Within DFT-PBEsol, H4MnO2Cl2 (C2/m) ([001] axis strained uniaxially by +1.5%) (remark: not the ground state; doubtful) is found to have an average electron effective mass of 2.31 m_e.